DFT results

Crystal, Symmetry, System, Theory, Remark, Result
orthorhombic CoRuNi2Si2, "Pmn21, #31", -, optB86b-vdW, doubtful: it includes the strain energy of another functional's geometry, formation energy -0.47 eV/atom
infinite-layer SrCuO2, -, -, LDA, -, "near-Fermi-level density of states (DOS, window half-width ≈ 0.4 eV) 0.287 states/eV per atom"
cubic YAuCuIn, "F-43m, #216", -, PET-MAD-S 1.6 (machine-learned potential), -, V/N 19.7 Å³ per atom
monoclinic Ca2ZrSnS6(010), "P21/c, #14", thickness t = 10.5 Å, PBEsol, -, theoretical Eg 0.89 eV
LaPdIn, P-62m, "(10-10) surface, 6.6 Å film", PET-OMat-S (machine-learned potential), -, surface energy 0.90 J m⁻²
orthorhombic Y2PdGa7, "C222, #21", -, optB88-vdW, -, "near-Fermi-level density of states (DOS, window half-width ≈ 0.4 eV) 0.326 states/eV per atom"
orthorhombic Zr4CN2, "Imma, #74", -, PET-OMAD-S (machine-learned potential), -, formation energy -1.47 eV/atom
tetragonal MgNiP, "P4/nmm, #129", -, PBEsol+DMFT, -, maximum dynamically screened moment of a d shell in the paramagnetic state 0.090 μB; largest unscreened (instantaneous) d-shell local moment 0.949 μB
tetragonal VMoPt14, "P4/mmm, #123", "neutral v_Pt (site 1 of 5), 32-atom host supercell", r2SCAN+rVV10, doubtful, net spin magnetization integrated over the cell 1.122 μB
rhombohedral Sc4PtCu2Al(11-20), "R-3m, #166", thickness t = 11.5 Å, SG4, -, vacuum work function 3.59 eV
orthorhombic Ba2SrAg(100), "Pnma, #62", thickness t = 12.7 Å, r²SCAN, -, "near-Fermi-level density of states (DOS, window half-width ≈ 0.2 eV) 1.273 states/eV per atom"
rhombohedral Pd2AuSn4, "R-3m, #166", "neutral Au_Pd, 28-atom host supercell", r²SCAN, -, mean radial displacement of the defect's first coordination shell (positive outward) 0.060 Å; maximum host-atom displacement Δr_max 0.077 Å